Computed values

a shorted capacitor of wurtzite Al0.67Sc0.33N (0001) between Mo(110) electrodes, 8 cation planes thick, ordered alloy with zigzag chains of the rarer cation, bcc Mo strained to fit the film, abrupt single-domain model, polarized from bottom to top, with one N vacancy in the outermost layer at the top interface, one per 83 Å², neutral cell; RPBE on r2SCAN+rVV10 geometries (remark: not checked against measurements); uncorrected vacancy formation energy referenced to N2 at 0 K 2.39 eV
wurtzite Al0.67Sc0.33N(0001) film sandwiched between two Al(111) electrodes under short-circuit boundary conditions, 8 cation planes thick, ordered alloy with zigzag chains of the rarer cation, fcc Al strained to fit the film, abrupt single-domain model, polarized from bottom to top, with one N vacancy in the layer of cation plane 2 from the bottom, one per 55 Å², neutral cell; RPBE on r2SCAN+rVV10 geometries (remark: not checked against measurements; an electrode reconstructed); uncorrected vacancy formation energy referenced to N2 at 0 K 3.28 eV
a shorted capacitor of polar (Pca21) Hf0.5Zr0.5O2 (001) between Ti-ended TiN(111) electrodes, 8 cation planes thick, ordered alloy, rock-salt TiN strained to fit the film, abrupt single-domain model, polarization counted from cubic fluorite, polarized from bottom to top, with one O vacancy between cation planes 5 and 6 from the bottom, on a site that is threefold in the bulk, one per 79 Å², neutral cell; PBEsol with a finer k-mesh on r2SCAN+rVV10 geometries (remark: not checked against measurements; the film became distorted at an interface); uncorrected vacancy formation energy referenced to O2 at 0 K 6.24 eV